crystal & system & theory & remark & total electron-impact ionization cross section at 70 eV [Å²] & total electron-impact ionization cross section at 100 eV [Å²] & total electron-impact ionization cross section at 200 eV [Å²] & total electron-impact ionization cross section at 500 eV [Å²] & total electron-impact ionization cross section at 1000 eV [Å²] \\
\hline
gaseous SiCl2(C2H4) & name: dichloro(ethylene)silicon & binary-encounter-Bethe (BEB) theory on Hartree-Fock orbitals with an ωB97M-V threshold & not checked against measurements & 13.9 & 13.3 & 10.3 & 5.94 & 3.56 \\